DFT results

CHCHCHCHCH adsorbate on Rh(100); rev-vdW-DF2; smallest bond length between C of the adsorbate and Rh of the surface 2.03 angstrom; smallest bond length between H of the adsorbate and Rh of the surface 1.81 angstrom; longest carbon-carbon bond length in the adsorbate 1.45 angstrom; C–H bond length in the adsorbate 1.18 angstrom